{"formula": "TaAsP", "sg": "C2/m", "case": "(100) surface, 16.1 Å film", "xc": "r²SCAN", "surface energy σ [J m⁻²]": 1.69}
{"formula": "β-tin-type indium monoantimonide (100) surface", "sg": "I4̄m2", "case": "5.8 Å thin film", "xc": "PBEsol", "surface energy σ [J m⁻²]": 0.28}
{"formula": "rocksalt yttrium(III) nitride (110) surface", "sg": "Fm3̄m", "case": "5.2 Å thin film", "xc": "SCAN", "remark": "doubtful: it includes the strain energy of another functional's geometry", "surface energy σ [J m⁻²]": 2.79}
{"formula": "MgZnSSe", "sg": "P3m1", "case": "(11-20) surface, 12.1 Å film", "xc": "r²SCAN", "surface energy σ [J m⁻²]": 0.39}
{"formula": "D022-TiGa₃ (100) surface", "case": "3.8 Å thin film", "xc": "MACE-MPA-0 (machine-learned potential)", "surface energy σ [J m⁻²]": 1.24}
{"formula": "Hg₂ZnSTe₂ (010) surface", "sg": "Imm2", "case": "8.8 Å thin film", "xc": "PBEsol", "surface energy σ [J m⁻²]": 0.21}
{"formula": "TiNbO₄ (100) surface", "sg": "Cmmm", "case": "10.0 Å thin film", "xc": "PBE", "surface energy σ [J m⁻²]": 0.77}
{"formula": "ordered Hf₀.₅Ti₀.₅O₂ (100) surface", "sg": "C2", "case": "9.7 Å thin film", "xc": "r²SCAN+rVV10", "remark": "doubtful: it includes the strain energy of another functional's geometry", "surface energy σ [J m⁻²]": 1.34}
{"formula": "gamma-tellurium(IV) oxide (010) surface", "case": "7.7 Å thin film", "xc": "SevenNet-0+D3(BJ) (machine-learned potential)", "surface energy σ [J m⁻²]": 0.51}
{"formula": "YSn₃ (111) surface", "sg": "Pm3̄m", "case": "8.0 Å thin film", "xc": "CHGNet 0.3.0 (machine-learned potential)", "surface energy σ [J m⁻²]": 0.35}
{"formula": "RuCuAl₄ (100) surface", "sg": "I422", "case": "11.9 Å thin film", "xc": "vdW-DF-C09", "remark": "doubtful: it includes the strain energy of another functional's geometry", "surface energy σ [J m⁻²]": 2.05}
{"formula": "NbIrGe (010) surface", "sg": "Pnma", "case": "3.9 Å thin film", "xc": "revPBE", "remark": "doubtful: it includes the strain energy of another functional's geometry", "surface energy σ [J m⁻²]": 1.72}
{"formula": "Pt2Mo-type VNi₂ (100) surface", "sg": "Immm", "case": "7.5 Å thin film", "xc": "PBEsol", "surface energy σ [J m⁻²]": 3.00}
{"formula": "TlGaTe2", "sg": "I4/mcm", "case": "(100) surface, 8.4 Å film", "xc": "r²SCAN", "surface energy σ [J m⁻²]": 0.18}
{"formula": "In₆As₃SbP₂ (101̄0) surface", "sg": "P31m", "case": "6.4 Å thin film", "xc": "SevenNet-l3i5 (machine-learned potential)", "surface energy σ [J m⁻²]": 0.48}
{"formula": "LiSrSbS₃ (010) surface", "sg": "P2₁/c", "case": "12.4 Å thin film", "xc": "r²SCAN+SOC", "remark": "doubtful: it includes the strain energy of another functional's geometry", "surface energy σ [J m⁻²]": 0.70}
{"formula": "YAlInN₃ (112̄0) surface", "sg": "P3m1", "case": "4.8 Å thin film", "xc": "PBEsol", "surface energy σ [J m⁻²]": 2.09}
{"formula": "Mn", "sg": "Fm-3m", "case": "(110) surface, 8.7 Å film", "xc": "PET-OMat-S (machine-learned potential)", "surface energy σ [J m⁻²]": 2.76}
{"formula": "RuNi", "sg": "R-3m", "case": "(10-10) surface, 6.0 Å film", "xc": "PBE", "remark": "doubtful: it includes the strain energy of another functional's geometry", "surface energy σ [J m⁻²]": 2.47}
{"formula": "VCoSi (100) surface", "sg": "Pnma", "case": "5.9 Å thin film", "xc": "MACE-MPA-0 (machine-learned potential)", "surface energy σ [J m⁻²]": 2.91}
{"formula": "ordered AlP₀.₆Sb₀.₄ (100) surface", "sg": "I4̄m2", "case": "6.1 Å thin film", "xc": "PET-OMat-S+D3(BJ) (machine-learned potential)", "surface energy σ [J m⁻²]": 0.92}
{"formula": "WMo₂ (110) surface", "sg": "I4/mmm", "case": "8.9 Å thin film", "xc": "PBEsol", "surface energy σ [J m⁻²]": 3.27}
{"formula": "GaAlN2", "sg": "R3m", "case": "(11-20) surface, 7.8 Å film", "xc": "PBEsol", "surface energy σ [J m⁻²]": 2.19}
{"formula": "AuAg₃ (112̄0) surface", "sg": "R3̄m", "case": "8.6 Å thin film", "xc": "PET-OMat-S (machine-learned potential)", "surface energy σ [J m⁻²]": 0.84}